| crystal | case | method | remark | result |
|---|---|---|---|---|
| formation of CH2CH2I* and H* from CH3CH2I* on the Ru(0001) slab with Cp preadsorbed at a surface density of 1.9 nm⁻² | lateral cell area: 1.59 nm² | harmonic transition-state theory on optB88-vdW//rev-vdW-DF2 | the same calculation in rev-vdW-DF2 missed its lab check on clean surfaces' barriers; any barrier to entering the layer is left out; the saddle is mainly another motion than the bond's breaking; may be too fast, as any rise to the separated fragments isn't counted; a reactant or product has no intact minimum; further bonds break past the saddle | log10 of the probability of reaction per impinging gas molecule at 300 °C, provided the layer does not block it 0.0 |
| (CH3)2NNH2* → N(CH3)2* + NH2* on PF3-precovered Rh(111) (3.0 PF3/nm²) | lateral cell area: 1.01 nm² | harmonic transition-state theory on optB88-vdW//rev-vdW-DF2 | the same calculation in rev-vdW-DF2 missed its lab check on clean surfaces' barriers; the layer rearranges into a higher form than its reference, and a lower one may exist; any barrier to entering the layer is left out; may be too fast, as any rise to the separated fragments isn't counted | log10 of the probability of reaction per impinging gas molecule at 300 °C, provided the layer does not block it 0.0 |
| reaction Ir(MeCp)(cod)* → Ir(cyclo[C(CH2)CHCHCHCH])(cod)* + H* on Ir(111) precovered with 5.6 CO per nm² | 1.61 nm² cell, cod: 1,5-cyclooctadiene | harmonic transition-state theory on optB88-vdW//rev-vdW-DF2 | the same calculation in rev-vdW-DF2 missed its lab check on clean surfaces' barriers; any barrier to entering the layer is left out; may be too fast, as any rise to the separated fragments isn't counted | log10 of the probability of reaction per impinging gas molecule at 300 °C, provided the layer does not block it -1.1 |
| the reaction SiHCl3* → SiCl3* + H* on Si-terminated tetragonal MoSi2(112) precovered with 1.8 C6H6 per nm² | 1.65 nm² cell | harmonic transition-state theory on rev-vdW-DF2 | this method missed its lab check on clean surfaces' barriers; any barrier to entering the layer is left out; only an estimate, as no saddle converged; may be too fast, as any rise to the separated fragments isn't counted | log10 of the probability of reaction per impinging gas molecule at 300 °C, provided the layer does not block it -2.7 |
| Al(CH3)2Cl(ads) → Al(CH3)Cl(ads) + CH3(ads) on Al3Ti(110) (Al termination, F precoverage 15.0 nm⁻²) | lateral cell area: 1.4 nm² | harmonic transition-state theory on RPBE//rev-vdW-DF2 | the layer has a lower arrangement that the search missed; the barrier may be too high, as the path starts above the reactants' lowest state; the surface itself rearranges; the layer rearranges into a higher form than its reference, and a lower one may exist; may include a further rebuilding of the surface; may be too fast, as any rise to the separated fragments isn't counted | log10 of the probability of reaction per impinging gas molecule at 300 °C, provided the layer does not block it -17.1 |
| Si2H6* → SiH3SiH2* + H* on Si-terminated C54-TiSi2(111) with preadsorbed CH3 at 10.3 nm⁻² | lateral cell area: 1.36 nm² | harmonic transition-state theory on rev-vdW-DF2 | this method missed its lab check on clean surfaces' barriers; the layer has a lower arrangement that the search missed; the surface itself rearranges; counts from the reactant's rearranged layer; may include a further rebuilding of the surface; the barrier may be too low, as DFT didn't follow the whole path | log10 of the probability of reaction per impinging gas molecule at 300 °C, provided the layer does not block it -20.8 |
| MoO2Cl2* → MoO2Cl* + Cl* on Mo(321) precovered with 5.4 Al/nm² | lateral cell area: 1.11 nm² | harmonic transition-state theory on optB88-vdW//rev-vdW-DF2 | the same calculation in rev-vdW-DF2 missed its lab check on clean surfaces' barriers; may be too fast, as any rise to the separated fragments isn't counted | log10 of the reactive sticking probability at 300 °C 0.0 |
| reaction Si2H6* → 2 SiH3* on Si-terminated tetragonal WSi2(112) precovered with 9.6 CO per nm² | lateral cell area: 1.24 nm² | harmonic transition-state theory on rev-vdW-DF2 | this method missed its lab check on clean surfaces' barriers; the layer has a lower arrangement that the search missed; the saddle has no imaginary mode on a rigid slab; the surface itself rearranges; counts from the reactant's rearranged layer; the top may be too high, as its layer is in a higher form than the reactant's; the search may have missed a lower arrangement of the layer; may include a further rebuilding of the surface; the layer is metastable; DFT didn't follow the whole path | log10 of the probability of reaction per impinging gas molecule at 300 °C, provided the layer does not block it -18.4 |